AgCuAl2O4 in P-6m2, -1.2% biaxial strain in the (0001) plane | r2SCAN+rVV10 | volume 10.2 Å3/atom
ordered Mg0.5Hg0.5Te in P-4m2, -0.5% (001) biaxial strain | vdW-DF3-opt1 | volume 34.2 Å3/atom
V2AlYO8 in I-4 | r2SCAN+D3(BJ)-ATM | volume 10.5 Å3/atom
ordered Hg0.25Mg0.75S0.5Te0.5 in R3m | r2SCAN+rVV10 | volume 28.0 Å3/atom
InAl6Sb3As4 in C2/m | OFR2 | volume 20.9 Å3/atom
Rh3Ir in Pm-3m, +3% uniaxial strain along [001] | optB88-vdW | volume 14.4 Å3/atom
RbCdAsBr3Cl3 in P1 | DFT-PBEsol | volume 32.8 Å3/atom
Mg3Cd2HgS6 in P3m1 | DFT (LDA) | volume 23.5 Å3/atom